(010) TiNbSi4 surface (Amm2, orthorhombic), slab thickness = 7.0 Å | GGA-PBEsol | N(E) within ~0.2 eV of E_F: 0.488 states/eV per atom
BaAgO2 (Cmcm, orthorhombic) | GGA-PBE | N(E) within ~0.2 eV of E_F: 0.168 states/eV per atom
PtGe, slab model of the (010) surface, about 7 Å thick, with zirconium in place of the outermost platinum | GGA-PBEsol | N(E) within ~0.2 eV of E_F: 0.790 states/eV per atom
(110) VNbN2 surface (Cmc2_1, orthorhombic), slab thickness = 3.9 Å | r2SCAN+SOC | N(E) within ~0.2 eV of E_F: 0.805 states/eV per atom
epsilon-HfH2 (I4/mmm), (100) surface, 8.7 Å film | LDA (VWN) | N(E) within ~0.2 eV of E_F: 0.380 states/eV per atom
CuSnO2 (P4mm, tetragonal), 2D slab, 4-layer | PBE+D3(BJ) (remark: doubtful) | N(E) within ~0.2 eV of E_F: 0.407 states/eV per atom
(110) LaNiSi surface (I4_1md, tetragonal), slab thickness = 5.9 Å | GGA-PBE | N(E) within ~0.2 eV of E_F: 0.831 states/eV per atom
AuGa (Pnma, orthorhombic) | optB88-vdW | N(E) within ~0.2 eV of E_F: 0.273 states/eV per atom
rock-salt ZrN (Fm-3m), (001) surface, 6.9 Å film | GGA-PBEsol | N(E) within ~0.2 eV of E_F: 0.314 states/eV per atom
(0001) 4H-Ag surface (P6_3/mmc, hexagonal), slab thickness = 16.3 Å | r2SCAN+D3(BJ) | N(E) within ~0.2 eV of E_F: 0.276 states/eV per atom
Zr2Zn, slab model of the (100) surface, about 8 Å thick, with cadmium in place of the outermost zinc | GGA-PBE | N(E) within ~0.2 eV of E_F: 1.127 states/eV per atom
PdNi3 (Pmmn, orthorhombic) | LDA | N(E) within ~0.2 eV of E_F: 1.939 states/eV per atom | spin polarization around the Fermi energy: -82.28 % | highest spin moment of any atom: 0.677 μ_B
Sr2CuO4 (I4/mmm, tetragonal) | r²SCAN | N(E) within ~0.2 eV of E_F: 0.407 states/eV per atom
1T-TiSe2 (P-3m1), sheet, 2 layers | rev-vdW-DF2 | N(E) within ~0.2 eV of E_F: 0.306 states/eV per atom
SnSTe (P3m1, trigonal), 2D slab, 2-layer | r²SCAN | N(E) within ~0.2 eV of E_F: 0.254 states/eV per atom
(100) NbSiAs surface (P4/nmm, tetragonal), slab thickness = 8.7 Å | r²SCAN | N(E) within ~0.2 eV of E_F: 0.424 states/eV per atom
La2Au2SnAs (P-6m2), (11-20) surface, 7.0 Å film | GGA-PBE | N(E) within ~0.2 eV of E_F: 0.439 states/eV per atom
β-MoGe2 | GGA-PBE | N(E) within ~0.2 eV of E_F: 0.254 states/eV per atom | average Fermi velocity: 3.870 10⁵ m/s
(101) Ta2Co surface (I4/mcm, tetragonal), slab thickness = 9.7 Å | r²SCAN | N(E) within ~0.2 eV of E_F: 1.001 states/eV per atom
AuIn2 (Fm-3m), (110) surface, 4.6 Å film | LDA (remark: doubtful) | N(E) within ~0.2 eV of E_F: 0.547 states/eV per atom
(100) ordered W0.5Mo0.5N surface (Imm2, orthorhombic), slab thickness = 8.5 Å | GGA-PBEsol | N(E) within ~0.2 eV of E_F: 0.565 states/eV per atom
(10-10) TiNiGa surface (P-62m, hexagonal), slab thickness = 17.4 Å | GGA-PBEsol | N(E) within ~0.2 eV of E_F: 0.768 states/eV per atom
(100) monoclinic CoGe surface, slab thickness = 16.9 Å | LDA | N(E) within ~0.2 eV of E_F: 0.646 states/eV per atom
IrCo (R-3m, rhombohedral) | WC (remark: not the ground state) | N(E) within ~0.2 eV of E_F: 1.438 states/eV per atom | average Fermi velocity: 3.832 10⁵ m/s | spin polarization around the Fermi energy: -10.24 % | highest spin moment of any atom: 1.463 μ_B